| Crystal | Space group | Method | Calculated bandgap energy [eV] |
|---|---|---|---|
| GeSi$_{2}$Te$_{5}$ | P2$_{1}$/c | r2SCAN+rVV10 | 0.9 |
| KScTeS | R3m | r2SCAN+rVV10 | 1.0 |